Simulation summary

Formula; Space group; Method; Remark; Result
LaZrNO2; I212121, no. 24; r²SCAN; -; "crystallographic density D_x 6.471 g/cc; average distance from each atom to its closest neighbor 2.188 Å; lattice constant a 5.882 Å; lattice constant b 5.891 Å; cell parameter along the c axis 8.179 Å; average Zr-site bond length (6 nearest neighbors) 2.144 Å"
RbKCrF6; P63mc, no. 186; r²SCAN; -; total magnetic moment per atom 0.22 μ_B/atom
BaIn2Si2O8; P-3, no. 147; GGA-PBE; doubtful: it includes the strain energy of another functional's geometry; E_form -2.35 eV per atom
InGaO3; R-3, no. 148; GGA-PBE; -; lowest zone-center optical phonon frequency (negative if imaginary) 124.5 1/cm